DFT results

| Formula | Space group | Case | Method | Remark | Result |
|---|---|---|---|---|---|
| gas-phase protolysis SiH(CH3)3 + CH3C(O)OH → Si(CH3)3(OC(CH3)(O)) + H2 | - | - | PW6B95-D3(BJ)//ωB97X-D3(BJ) | - | molar reaction enthalpy Δ_rH at T = 298 K -95.8 kJ mol⁻¹ |
| ordered In₀.₂₅Al₀.₇₅As | No. 215 | Re_{Al}, ordered alloy | HSE | - | shortest Re–As bond length, q = -1 2.42 angstrom; Re displacement from the ideal lattice site, charge state -1 0.06 angstrom |
| dissociation of adsorbed C₂H₂ into CHC* and H* on Al-terminated Ni₂Al₃(10-11) | - | - | rev-vdW-DF2 | not checked against measurements | Δ_rE for separately adsorbed species 0.66 eV |
| single Zr-for-Si substitution 2.1 Å under the terminating Sc plane of ScSi(010) | - | b > a > c, Zr off-site after relaxation | r²SCAN+rVV10 on rescaled rev-vdW-DF2 geometries | the same calculation in rev-vdW-DF2 missed its lab check on pure metals; a host atom moved far off its site; reference state: run without spin, though it may be magnetic | impurity segregation energy, E(this site) − E(same site type 5.4 Å deep) -0.82 eV |
| γ-InSe | - | Sn_{Se}, 3a site, CN = 3 (In), d_avg = 2.65 Å | r²SCAN+rVV10 | - | shortest Sn–Se bond length, q = +2 2.83 angstrom; Sn displacement from the ideal lattice site, charge state +2 2.62 angstrom |
| beta-SiC | - | Au_{Si}, 3C polytype, charge -1, spin 1, about C3v symmetry, nucleus: Si with 4 C at 1.83 to 1.89 Å, 3.16 Å from the atom with the most spin, mean of 3 alike | r²SCAN on HSE06 geometries | the ground state is unsure; the isotropic part lacks core polarization | isotropic hyperfine constant a(²⁹Si) 8.25 MHz; b(²⁹Si) (A∥ = a + 2b) 0.21 MHz |
| amorphous InGaZnO₄ surface carrying 6.9 × 10¹⁴ OH/cm² | - | loss peak (mostly the O-H stretch of OH bonded to Ga and In) in the infrared difference spectrum (after less before, reacting groups only, field normal to the surface, 20 cm-1 line width) of the step O-H* + O-AlMe2* → (O)2AlMe* + CH4 (earlier: AlMe3 monomer binds at O-H and loses Me as CH4), A_cell = 1.2 nm² | r²SCAN+rVV10 | such values missed their lab check in r2SCAN+rVV10; one small patch, and a learned potential made the glass; noisy force constants; the product may have lower forms | harmonic frequency 3806 cm-1 |
| the aqueous oxidation of the Si-Ge bond of Si(OH)3-GeH3 (a cluster model of SiGe) by H2SO5 | - | 3 further explicit waters, etchant at 1 mol/L, its parts already together, multistep oxidation | r²SCAN-D4/SMD//B3LYP-D4 | this method missed its lab check | reactant-complex free energy at 25 °C, referenced to the free reactants 11.1 kJ mol⁻¹; free energy of activation from the separated reactants to the first transition state at 25 °C (Si–O bond formation with 2 hydrogen transfers) 58.6 kJ mol⁻¹; Gibbs free energy of the intermediate (adduct) relative to the separated reactants at 25 °C 45.1 kJ mol⁻¹; Gibbs energy of the second transition state relative to the separated reactants, Ge-O forms, Si-Ge breaks, O-O breaks and 2 H transfers, 25 °C 43.3 kJ mol⁻¹; Gibbs free energy of the product complex relative to the separated reactants at 25 °C -461.3 kJ mol⁻¹ |
| Ge-Si bond breaking by H2O in the water-solvated Ge(SiH₃)(OH)F-SiH₃ cluster model of SiGe | - | +3 explicit H2O, pure H2O, associative | LC-ωPBE-D3(BJ)/SMD//B3LYP-D4 | this method missed its lab check; the change with temperature is unreliable; ωB97M-V's barriers for Ge and SiGe are far above those from measured etch rates | log10 of the pseudo-first-order Eyring rate constant per bond in s⁻¹ at 80 °C in pure water -13.4; log10 of the pseudo-first-order Eyring rate constant per bond in s⁻¹ at 160 °C in pure water -10.1 |
| a single Ir adatom on Ni(111) under 1.5% of biaxial tension | - | - | RPBE | - | adatom–Ni bond length (shortest) at the lowest-barrier diffusion transition state 2.31 angstrom; vertical distance above the clean surface's outermost atom at the saddle of the minimum-barrier hop 1.75 angstrom; Bader charge at the transition state of the lowest-barrier hop -0.34 e; size of the adatom's Hirshfeld spin moment at the activated state of the easiest hop 1.52 Bohr magnetons |
| amorphous Ir₅₄Ta₃₆N₁₀ (a-Ir₅₄Ta₃₆N₁₀) | - | rapidly cooled from the liquid state | r²SCAN on PBEsol geometries | a learned potential made the glass | rough fraction of the site-projected N(E_F) on Ir sites 63 %; rough fraction of the site-projected N(E_F) on Ta sites 35 %; rough fraction of the site-projected N(E_F) on N sites 2 % |
| interstitial C near the SiO₂ interfaces with the +c and −c polar faces of 4H-SiC (interface model 3) | - | 0.6 Å into amorphous SiO₂ from interface 2, C face (000-1) of 4H-SiC against SiO₂, bonded to 1 C + 1 O at charge +2 and to 1 C + 1 H + 1 O + 1 Si at charge -2 | HISS | one site in one model; one charge is only metastable; includes a wider rearrangement of the stack; the defect moves or rebonds away from this site; the same calculation in HSE06 missed its lab check | ε(0/-1) − E_VBM, 4H-SiC 3.81 eV |
| rocksalt-structured ZnO with substitutional La (4.17% of cation sites) and charge-compensating cation vacancies (2.08% of cation sites) | - | cell and ions relaxed to zero stress, single Zn₄₅La₂O₄₈ SQS cell | r²SCAN+rVV10 | not checked against measurements | unit-cell dimension a 4.307 angstrom |
| 2H-MoS2 | P63/mmc | C on S's site next to Re on Mo's site, 2H polytype, at the measured lattice, charge -1, Cs symmetry, local vibrational mode: the highest of 3, mainly a stretch of Re-C | RPBE | - | harmonic vibrational frequency 620 cm-1 |
| C | No. 227 | nearest-neighbor Be_{C}–Be_{C} pair, lowest-energy structure taken separately for each charge | HSE | - | algebraically smallest eigenvalue of P_ij, the elastic dipole tensor, in the 0 charge state (positive if the crystal expands) 1.4 eV; second-largest principal component of the elastic dipole tensor for charge state 0 (positive if the defect expands the lattice) 25.1 eV; maximum eigenvalue of the elastic dipole tensor P_ij for q = 0 (positive = expansive) 25.1 eV |
| bulk solid phase of CaF₂ | Fm-3m | etch reaction CaF2(s) + 2 PMe3(g) → CaF2(PMe3)2(g) | HSE06-D3(BJ)//r²SCAN+rVV10 | only r2SCAN+rVV10 has a lab check's verdict | ΔE_rxn per atom removed (overall reaction) 2.88 eV |